Simulation summary

Ga7P6Sb (R3m)
functional: GGA-PBEsol
formation enthalpy: -0.32 eV per atom

V6AlSn (P3)
functional: HSEsol
theoretical VBM–CBM gap: 0.00 eV